Calculated properties

*CH2CHCH → *CH2CHC + *H over Ru(0001) / harmonic transition-state theory on rev-vdW-DF2 (remark: this method missed its lab check on barriers) / log10 of the rate constant of the forward reaction in s⁻¹ at 200 °C: 11.4 / log10 of the rate constant of the forward reaction in s⁻¹ at 300 °C: 11.7 / log10 of the rate constant of the forward reaction in s⁻¹ at 400 °C: 11.9 / log10 of the reverse reaction rate per site in s⁻¹ at unit coverages and 300 °C: 8.0